Calculated properties

Calculations on triclinic Ag2GaBSSe3 (P1) (-1% (001) biaxial strain) with PBEsol yield a lowest ω_opt(Γ) (< 0 if imaginary) of 36.23 cm-1.